DFT results

PBEsol run on ScCo3B2 (space group P6/mmm), +3% uniaxial strain along [11-20] finished: N(E) within ~0.2 eV of E_F = 0.515 states/eV per atom, energy relative to the unstrained structure = 8.837 meV atom⁻¹, uniaxial stress (+ tensile, − compressive) = 8.875 GPa
r2SCAN+rVV10 run on tetragonal V3Se2 (space group I4/mmm) finished: N(E) within ~0.2 eV of E_F = 0.611 states/eV per atom
r2SCAN run on orthorhombic Y3MgO (space group Pmmm) finished: N(E) within ~0.2 eV of E_F = 0.740 states/eV per atom, direction-averaged Drude plasma frequency = 3.454 eV, direction-averaged ρλ = 16.46 10⁻¹⁶ Ω m²
HSE06 run on cubic Pt3Nb (space group Pm-3m), in the unit cell of NbIr3 finished: N(E) within ~0.2 eV of E_F = 0.873 states/eV per atom, average v_F = 4.515 10⁵ m/s
PBEsol run on cubic Ru4NiCo3 (space group Im-3m), in the unit cell of Co3NiMn4 finished: N(E) within ~0.2 eV of E_F = 1.577 states/eV per atom, electron spin polarization in an energy window around E_F = -52.50 %, largest atomic spin magnetic moment = 1.182 μ_B
PBEsol+SOC run on tetragonal GaRuMg (space group I4mm) finished: N(E) within ~0.2 eV of E_F = 0.523 states/eV per atom
r2SCAN run on Co2Ge2Si (space group P-3m1) finished: N(E) within ~0.2 eV of E_F = 0.427 states/eV per atom, direction-averaged Drude plasma frequency = 3.234 eV, basal-plane Drude plasma energy ħω_p = 3.240 eV, bare c-axis plasma frequency ω_p,c = 3.222 eV, direction-averaged ρλ = 19.53 10⁻¹⁶ Ω m², basal-plane ρλ = 20.85 10⁻¹⁶ Ω m²
r2SCAN+D3(BJ) run on Ga4AlN2As3 (space group R3m), +1% biaxial strain in the (0001) plane, other dimensions held finished: N(E) within ~0.2 eV of E_F = 0.093 states/eV per atom
optB86b-vdW run on rhombohedral nickel sulphide (NiS) (space group R-3m) finished: N(E) within ~0.2 eV of E_F = 0.739 states/eV per atom, average v_F = 3.945 10⁵ m/s
BLYP run on PdNi2Sn4 (space group R-3m), at 8 GPa finished: N(E) within ~0.2 eV of E_F = 0.325 states/eV per atom
LDA run on tetragonal Au2TiCaGe (space group I-4m2) finished: N(E) within ~0.2 eV of E_F = 0.575 states/eV per atom
v2-sregTM run on rhombohedral barium hexafluoroiridate(IV) (BaIrF6) (space group R-3m), +1.5% (11-20) biaxial strain finished: N(E) within ~0.2 eV of E_F = 0.749 states/eV per atom, electron spin polarization in an energy window around E_F = -99.39 %, largest atomic spin magnetic moment = 0.712 μ_B
HSE03 run on tetragonal CuPd2Sc3 (space group P4/mmm) finished: N(E) within ~0.2 eV of E_F = 0.606 states/eV per atom, Hill shear modulus = 48.79 GPa, E_Hill = 126.8 GPa, stiffness matrix element C11 = 178.6 GPa, stiffness matrix element C12 = 67.13 GPa, stiffness matrix element C13 = 71.51 GPa
optB88-vdW run on NbMoSi4 (space group C2/m), at 4.5 GPa finished: N(E) within ~0.2 eV of E_F = 0.273 states/eV per atom
AM05 run on tetragonal Zr4CN (space group I-4m2) finished: N(E) within ~0.2 eV of E_F = 0.558 states/eV per atom
r2SCAN run on tetragonal SnMn2 (space group P4/nmm) finished: N(E) within ~0.2 eV of E_F = 0.594 states/eV per atom, electron spin polarization in an energy window around E_F = -37.56 %, largest atomic spin magnetic moment = 4.058 μ_B
r2SCAN run on VS (space group Pnma), +1% biaxial strain in the (001) plane finished: N(E) within ~0.2 eV of E_F = 0.904 states/eV per atom, energy relative to the unstrained structure = 2.248 meV atom⁻¹, direction-averaged in-plane stress σ_ip (positive for tension) = 2.340 GPa
HSE06 run on tetragonal ZnTiZr (space group P4/nmm) finished: N(E) within ~0.2 eV of E_F = 0.763 states/eV per atom
HISS run on TaRh2 (space group Cmcm), -2.4% biaxial strain in the (010) plane finished: N(E) within ~0.2 eV of E_F = 0.422 states/eV per atom, energy relative to the unstrained structure = 25.18 meV atom⁻¹, direction-averaged in-plane stress σ_ip (positive for tension) = -11.22 GPa
r2SCAN run on tetragonal Au2Y3Si (space group P4/mmm), in the unit cell of Y3Au2Ga finished: N(E) within ~0.2 eV of E_F = 0.608 states/eV per atom, direction-averaged Drude plasma frequency = 4.331 eV, basal-plane Drude plasma energy ħω_p = 4.640 eV, bare c-axis plasma frequency ω_p,c = 3.635 eV, direction-averaged ρλ = 15.81 10⁻¹⁶ Ω m², basal-plane ρλ = 13.34 10⁻¹⁶ Ω m²
MS-B86bl run on tetragonal PdNb2 (space group P4/nmm) finished: N(E) within ~0.2 eV of E_F = 0.808 states/eV per atom
WC run on tetragonal GaZn3La (space group I4mm) finished: N(E) within ~0.2 eV of E_F = 0.409 states/eV per atom
HSE06 run on tetragonal RuMo2Ti (space group I4/mmm) finished: N(E) within ~0.2 eV of E_F = 0.287 states/eV per atom
LDA run on TiV2S3Se3 (space group P3m1) finished: N(E) within ~0.2 eV of E_F = 0.582 states/eV per atom, electron spin polarization in an energy window around E_F = 5.12 %, largest atomic spin magnetic moment = 0.577 μ_B
WC run on cubic OsMn4Ta (space group F-43m) finished: N(E) within ~0.2 eV of E_F = 0.951 states/eV per atom
r2SCAN+SOC run on La2AsTe (space group R-3m), -1% biaxial strain in the (11-20) plane finished: N(E) within ~0.2 eV of E_F = 0.435 states/eV per atom, average v_F = 5.481 10⁵ m/s, energy relative to the unstrained structure = 2.393 meV atom⁻¹, direction-averaged in-plane stress σ_ip (positive for tension) = -1.217 GPa
WC run on cubic ZnSr4 (space group Pm-3m), in the unit cell of Sr4Ag (remark: doubtful) finished: N(E) within ~0.2 eV of E_F = 1.018 states/eV per atom
r2SCAN run on TaNb2HfC4 (space group P3m1) finished: N(E) within ~0.2 eV of E_F = 0.475 states/eV per atom
r2SCAN run on orthorhombic In2Cu2B (space group Immm) finished: N(E) within ~0.2 eV of E_F = 0.342 states/eV per atom
optB88-vdW run on MgYScPt2 (space group I-4m2) finished: N(E) within ~0.2 eV of E_F = 0.718 states/eV per atom
vdW-DF3-opt2 run on orthorhombic Au5Cu (space group Cmmm) finished: N(E) within ~0.2 eV of E_F = 0.268 states/eV per atom
HSE06 run on cubic ZnPdRhMg (space group F-43m) finished: N(E) within ~0.2 eV of E_F = 0.199 states/eV per atom, average v_F = 9.166 10⁵ m/s, Hill shear modulus = 69.33 GPa, E_Hill = 178.4 GPa, stiffness matrix element C11 = 210.4 GPa, stiffness matrix element C12 = 103.6 GPa